Calculated properties

crystal; space group; functional; remark; calculated energy band gap [eV]
Sn4SSeTe2; P2/m; HSEsol; doubtful: the step to a band edge, which was taken from another method's bands, may not hold here; 0.00